Simulation summary

At the HSE06-D3(BJ) on r²SCAN+rVV10 geometries level, one Si atom on free-standing graphene with a C6-ring vacancy (remark: r2SCAN+rVV10 missed the one such barrier measured; the top is no saddle, but the path's highest minimum; only between two bound sites, not for getting free; leaving the opening costs more; partly strain, at r2SCAN+rVV10's lattice constant) shows an activation barrier for migration from the landing site through the 2D layer of 0.00 eV.